Computed values

We ran DD-r²SCANH with spin-orbit coupling on InSiSe<sub>3</sub> [P-31m] and found that its calculated E<sub>g</sub> is 1.9 eV. We ran r²SCAN+rVV10 on Y<sub>4</sub>PI<sub>5</sub> [C2/m] and found that its calculated E<sub>g</sub> is 0.0 eV. We ran r2SCAN on CsNaCa6Ge2As2 [P2/m] and found that its calculated E<sub>g</sub> is 1.0 eV. When β-Nb2C [P-31m] is calculated with r2SCAN, the calculated E<sub>g</sub> is 0.0 eV. Measurements on NbC0.5 (alloy, orthorhombic) find a band gap of 0 eV (a metal, no gap). We ran HSE06 with spin-orbit coupling on La<sub>4</sub>Bi<sub>2</sub>MgO<sub>4</sub> [I4/mmm] and found that its calculated E<sub>g</sub> is 0.1 eV. We ran r2SCAN on Ca<sub>2</sub>Y<sub>3</sub>Ni<sub>10</sub>Ir<sub>2</sub> [Imm2] and found that its calculated E<sub>g</sub> is 0.0 eV. We ran HSE06 on Rb2Ba22Si8O39 [P4/m] and found that its calculated E<sub>g</sub> is 2.1 eV. We ran HSE06 on Cs<sub>7</sub>In<sub>7</sub>Al<sub>2</sub>S<sub>16</sub> [P1] and found that its calculated E<sub>g</sub> is 3.0 eV.